| Compound | Symmetry | Method | ΔE_mix vs. Cm In5As3Sb2 and Cm Ga5As3Sb2 [meV/atom] |
|---|---|---|---|
| In2Ga3As3Sb2 | #8 | PBE | 2.338 |